Calculated properties

A neutral Sn vacancy defect in ZrSnTe4 (Imma) (24-atom supercell, elemental reference states) was studied in PBEsol, where its ΔEf equals 1.64 eV.
Within HSE06, KLa2MnO5 (Immm) is found to have a net magnetization of 0.44 μ_B/atom.
A neutral Pd vacancy defect (next to 4 Pd and 8 Pt) in Pt2Pd3 (I4/mmm) (25 atoms/cell) was studied in r2SCAN, where its mean radial displacement of the defect's first coordination shell (positive outward) equals -0.062 Å and its maximum host-atom displacement Δr_max equals 0.090 Å.
Within HSE06, SrPt2SnAs (010) (P2_1/m) (t_film = 8.9 Å) is found to have an electronic DOS in a window of about ±0.2 eV centered on the Fermi energy of 0.367 states/eV per atom.
Within LAK, TiGeSi2O8 (Pm) is found to have a calculated largest gap near EF of 1.969 eV and a calculated HOMO-LUMO gap of 1.969 eV.
Within BLYP, Bi2InFeO6 (R3) is found to have a maximum site-projected spin moment of 3.707 μ_B.
A15 Nb3Ir was studied in LDA, where its electronic DOS in a window of about ±0.4 eV centered on the Fermi energy equals 0.772 states/eV per atom.
AuSn5Sb4 (100) (I4/mmm) (t_film = 4.2 Å) was studied in PBEsol, where its calculated band gap Eg equals 0.00 eV.
Within PET-MAD-S 1.6+D3(BJ) (machine-learned potential), a neutral P vacancy in SbP (R3m) (32-atom cell, Sb-rich) is found to have a ΔEf of 0.99 eV.
Mo4Co3 (P6/mmm) was studied in PBEsol, where its calculated band gap Eg equals 0.00 eV.
Within MS0, SnGe2 (110) (Cmcm) (film thickness: 8.2 Å, termination: H) is found to have an E_vac − E_VBM of 4.84 eV.
L12 Fe3Pt (311) (t_film = 5.5 Å) was studied in r2SCAN, where its surface energy σ equals 2.26 J/m2.
Within vdW-DF3-opt1, a substitutional Au impurity at the Cu site (next to 7 La and 2 Ru) in La4RuCu3 (Pmm2) (1 of 12 replaced) (remark: doubtful: it includes the strain energy of another functional's geometry) is found to have a ΔE_sub of -1.24 eV.
Within r2SCAN, AuPb3 (100) (I-42m) (t_film = 9.0 Å) is found to have a workfunction of 3.85 eV.
The (110) surface of MgNi2H3 (Cmce) (8.0 Å film) was studied in EV93, where its workfunction equals 3.47 eV.
Within r2SCAN, BaSr2Cu (R3m) is found to have an electronic DOS in a window of about ±0.4 eV centered on the Fermi energy of 1.009 states/eV per atom.
Within PET-MAD-S 1.6 (machine-learned potential), a neutral Sc-on-Sn antisite in Sc6Sn2O (P-3m1) (27-atom cell, from the pure elements) is found to have a ΔEf of 1.86 eV.
Within HSE06, a neutral Rb vacancy defect in RbKPtTe2 (Imm2) (40 atoms/cell) is found to have a calculated largest gap near EF of 1.413 eV and a maximum site-projected spin moment of 0.052 μ_B.
A 2D form of AgSCO3F3 (R-3) (1L nanosheet) was studied in SevenNet-l3i5+D3(BJ) (machine-learned potential), where its cleaving energy equals 0.13 J/m2.
Within PBEsol, Y3PtPd2Sn3 (P-62m) is found to have an elastic constant C33 of 142.8 GPa, an elastic constant C44 of 63.74 GPa, a Poisson's ratio νH in the Hill approximation of 0.297, a polycrystalline longitudinal sound velocity of 4.479 km/s, a transverse wave speed cT in a polycrystalline solid of 2.405 km/s and an elastic Debye temperature θD of 289.2 K.
MgRh2Al (Fm-3m) was studied in r2SCAN, where its calculated band gap Eg equals 0.00 eV.
Within PBEsol, a substitutional Nb impurity at the Si site in Mn5Si3-type Y5Si3 (1 of 12 replaced) is found to have a ΔE_sub of 3.49 eV.
Within optB86b-vdW, a (110) surface slab of TiRuRhZn (~8 Å thick, outermost Rh replaced by Pd) is found to have a workfunction of 4.66 eV.
Within SCAN+rVV10, RbLaS2 (11-20) (R-3m) (t_film = 8.5 Å) is found to have a CBM depth below vacuum of 1.64 eV.
A neutral Ba interstitial in BaMnWO6 (P312) (27-atom cell, from the pure elements) was studied in r²SCAN+rVV10, where its ΔEf equals -2.22 eV.
A substitutional Fe impurity at the W site in hexagonal WSi2 (P6_222) (1 of 9 replaced) was studied in LDA (remark: doubtful: the moment doesn't fit the electron count, so bands are partly filled on this k-mesh), where its net spin magnetic moment per cell equals 1.877 μ_B and its maximum site-projected spin moment equals 1.356 μ_B.
Within HSE06, a neutral H interstitial in BaRhO6I (P312) (27-atom cell) is found to have a calculated HOMO-LUMO gap of 1.478 eV, a net spin magnetic moment per cell of 1 μ_B and a maximum site-projected spin moment of 0.167 μ_B.
InGa2Al3P6 (C2) was studied in r2SCAN, where its ΔEf equals -0.60 eV per atom.
ScBN2 (001) (C2/m) (t_film = 14.6 Å) was studied in rev-vdW-DF2 (remark: doubtful: it includes the strain energy of another functional's geometry), where its surface energy σ equals 0.82 J/m2.
Within HSE06, Pb2SnS3 (010) (Pmmn) (t_film = 6.2 Å) is found to have an E_vac − E_VBM of 4.28 eV.
A substitutional Y impurity at the Ba site in BaTiO3 (P2_1/m) (1 of 6 replaced) was studied in BEEF-vdW, where its net spin magnetic moment per cell equals 1.001 μ_B and its maximum site-projected spin moment equals 0.598 μ_B.
HfTiSi (10-10) (P-62m) (t_film = 6.0 Å) was studied in PBEsol, where its surface energy σ equals 2.66 J/m2.